DFT results

calcium magnesium silicide (space group Pnma), Ta atom occupying a Ca lattice site (Ta_{Ca}), 1 in 8; DFT-PBE (remark: doubtful: the moment doesn't fit the electron count, so bands are partly filled on this k-mesh); net magnetic moment of the simulation cell (spin only) 0.866 μB; largest single-site spin moment (m_max) 0.586 μB
Ta₂TiGe₂Si₄ (space group C222); optB88-vdW; D(E) averaged from about 0.4 eV below to about 0.4 eV above EF 0.296 states/eV per atom; energy of mixing ΔE_mix (reference states: Ta₃Ge₂Si₄ and Ti₃Ge₂Si₄, both in space group C222) -25.78 meV per atom